1. Al(iPr-amd)(CH3)2 adsorbed on Al/Cu-terminated θ-CuAl2(101), iPr-amd: N,N'-diisopropylacetamidinate: optB88-vdW//rev-vdW-DF2 (remark: the same calculation in rev-vdW-DF2 missed its lab check) energy of adsorption (negative = exothermic) -1.15 eV, E_form using solid Al and CH4, NH3 and H2 gases as references 5.21 eV